According to r2SCAN, Rh2YSi2 (space group I4/mmm) has a theoretical electronic band gap of 0.00 eV.
According to HSE06 with spin-orbit coupling, Sr4Bi2O (space group I4/mmm) has a difference between the direct and fundamental band gaps (HSE06+SOC) of 0.18 eV and a HSE06 band gap reduction due to spin-orbit coupling of 0.55 eV.